Calculated properties

compound  symmetry  system  functional  result
Pb1 Sr1  Cmcm  +2% strain along the [100] axis, no transverse cell relaxation  MACE-MPA-0 (machine-learned potential)  strain energy per atom 2.420 meV/atom; axial stress under uniaxial loading (tensile positive) 1.034 GPa
Au3 Co3 Sn2  P-6m2  +1.5% (0001) biaxial strain  PET-OMat-S (machine-learned potential)  strain energy per atom 2.426 meV/atom; average in-plane stress (σxx + σyy)/2 (tensile > 0) 1.588 GPa
CsBiO3  Pm-3m  -2.4% uniaxial strain along [001]  PBEsol  strain energy per atom 5.980 meV/atom; axial stress under uniaxial loading (tensile positive) -4.929 GPa
In1 Te1  P6_3/mmc  -3.6% (0001) biaxial strain  PET-OMAD-S+D3(BJ) (machine-learned potential)  strain energy per atom 17.85 meV/atom; average in-plane stress (σxx + σyy)/2 (tensile > 0) -2.588 GPa
wurtzite MgO  -  -2.4% strain along the [1-100] axis, no transverse cell relaxation  PBE+D3(BJ)  strain energy per atom 4.189 meV/atom; axial stress under uniaxial loading (tensile positive) -4.576 GPa
ordered Cd0.5Mg0.5S  R3m  +0.5% (0001) biaxial strain  PBE  strain energy per atom 0.344 meV/atom; average in-plane stress (σxx + σyy)/2 (tensile > 0) 0.482 GPa
Nb1 Pt1 Ru5 Ta1  Pmm2  -3% (001) biaxial strain  MACE-MPA-0 (machine-learned potential)  strain energy per atom 37.07 meV/atom; average in-plane stress (σxx + σyy)/2 (tensile > 0) -13.75 GPa
In1 Nb2 S4 Sc1 Se4  -  ultrathin sheet, ε_biax = +4% in plane  r²SCAN  strain energy per atom 22.26 meV/atom; average in-plane stress σ2D (+ tensile, − compressive) 2.204 N/m
ordered CoGe0.125Si0.875  R3  [0001]–[1-100] shear strain: +1.8%  MACE-MPA-0 (machine-learned potential)  strain energy per atom 1.349 meV/atom; shearing stress (τ) 2.191 GPa
InGa2Al2P5  R3m  +3% biaxial strain in the (11-20) plane  PET-MAD-S 1.6 (machine-learned potential)  strain energy per atom 18.96 meV/atom; average in-plane stress (σxx + σyy)/2 (tensile > 0) 4.558 GPa
HfTi3C3N  R3m  -1% biaxial strain in the (0001) plane  PET-OMat-S (machine-learned potential)  strain energy per atom 3.530 meV/atom; average in-plane stress (σxx + σyy)/2 (tensile > 0) -5.317 GPa
ordered Hf0.5Zr0.5O2  P-4m2  +3.6% (001) biaxial strain  PBE  strain energy per atom 46.56 meV/atom; average in-plane stress (σxx + σyy)/2 (tensile > 0) 17.37 GPa
Se4 Sn1 Ta1  -  ultrathin sheet, ε_biax = +4.8% in plane  PET-OMat-S (machine-learned potential)  strain energy per atom 28.90 meV/atom; average in-plane stress σ2D (+ tensile, − compressive) 1.937 N/m
Ge5 Si1  P3m1  +0.75% (11-20) biaxial strain  PBE  strain energy per atom 1.233 meV/atom; average in-plane stress (σxx + σyy)/2 (tensile > 0) 0.986 GPa
Al3 As3 Mn6 Zr1  P-6m2  +4.5% (0001) biaxial strain  PET-OMat-S (machine-learned potential)  strain energy per atom 51.80 meV/atom; average in-plane stress (σxx + σyy)/2 (tensile > 0) 11.25 GPa
ordered Sc0.75In0.25N  Pmmm  [100]–[010] shear strain: +4.5%  PBE  strain energy per atom 11.14 meV/atom; shearing stress (τ) 6.648 GPa
Al2PAs  R3m  -0.5% biaxial strain in the (0001) plane  PET-MAD-S 1.6 (machine-learned potential)  strain energy per atom 0.525 meV/atom; average in-plane stress (σxx + σyy)/2 (tensile > 0) -0.813 GPa
β-quartz SiO2  -  +2% (11-20) biaxial strain  PET-OMat-S (machine-learned potential)  strain energy per atom 7.354 meV/atom; average in-plane stress (σxx + σyy)/2 (tensile > 0) 4.205 GPa
defect chalcopyrite CdGa2Se4  -  -3% (001) biaxial strain  PET-OMat-S+D3(BJ) (machine-learned potential)  strain energy per atom 6.438 meV/atom; average in-plane stress (σxx + σyy)/2 (tensile > 0) -1.411 GPa
zinc blende GeC  -  +1% (001) biaxial strain  revPBE+D3(BJ)  strain energy per atom 2.638 meV/atom; average in-plane stress (σxx + σyy)/2 (tensile > 0) 3.517 GPa
Bi3 Sb1 Te6  R3m  -0.8% (0001) biaxial strain  SevenNet-0+D3(BJ) (machine-learned potential)  strain energy per atom 0.591 meV/atom; average in-plane stress (σxx + σyy)/2 (tensile > 0) -0.370 GPa
ferroelectric LiTaO3  -  uniaxially strained by +0.75% along [11-20]  PBE  strain energy per atom 0.342 meV/atom; axial stress under uniaxial loading (tensile positive) 1.427 GPa
C4 Ta2 Ti1 V1  P2/m  -1% (010) biaxial strain  PET-OMAD-S (machine-learned potential)  strain energy per atom 3.563 meV/atom; average in-plane stress (σxx + σyy)/2 (tensile > 0) -5.672 GPa
Zr3Al3C5  P63/mmc  -3.6% biaxial strain in the (11-20) plane  PET-OMat-S (machine-learned potential)  strain energy per atom 43.42 meV/atom; average in-plane stress (σxx + σyy)/2 (tensile > 0) -16.49 GPa